{"compound": "a free-standing (-111) film of 6 cation layers cut from monoclinic (P21/c) HfO2", "system": "bare, doped with 2 Sc for Hf and 1 O vacancy per 44 Å² cell, dopants in the middle layers", "method": "r2SCAN+rVV10", "remark": "not checked against measurements", "mean change on doping in the bond vectors of cation layer 1 (counted from the surface, mean of both faces) [Å]": 0.04, "mean change on doping in the bond vectors of cation layer 2 (counted from the surface, mean of both faces) [Å]": 0.05, "mean change on doping in the bond vectors of cation layer 3 (counted from the surface, mean of both faces) [Å]": 0.25}
{"compound": "a free-standing (100) film of 6 cation layers cut from polar orthorhombic (Pca21) Hf0.5Zr0.5O2", "system": "polar axis c, Hf and Zr in alternate planes, 1×2 cell, bare, doped with 1 Mg for Hf and 1 O vacancy per 51 Å² cell, dopants in the second cation layer at the face with the lower vacuum level before doping", "method": "r2SCAN+rVV10", "remark": "not checked against measurements", "mean change on doping in the bond vectors of cation layer 1 (counted from the face with the higher vacuum level before doping) [Å]": 0.02, "mean change on doping in the bond vectors of cation layer 2 (counted from the face with the higher vacuum level before doping) [Å]": 0.04, "mean change on doping in the bond vectors of cation layer 3 (counted from the face with the higher vacuum level before doping) [Å]": 0.06, "mean change on doping in the bond vectors of cation layer 4 (counted from the face with the higher vacuum level before doping) [Å]": 0.18, "mean change on doping in the bond vectors of cation layer 5 (counted from the face with the higher vacuum level before doping) [Å]": 0.61, "mean change on doping in the bond vectors of cation layer 6 (counted from the face with the higher vacuum level before doping) [Å]": 0.62}